rev-vdW-DF2 predicts that the band of the symmetric C-H stretch of CH3 bonded to C (mixed with the antisymmetric C-H stretch of CH2 bonded to C and N; 3 modes per cell) at the reacting site after the step O-H* + Hf(NEtMe)4 → O-Hf(NEtMe)3* + HNEtMe on α-cristobalite SiO₂(101) surface with 4.9 single silanol groups per nm² (slab model with a cell area of 1.6 nm²) (remark: the product may have lower forms) has a mean length of the stretching bonds of 1.103 Å.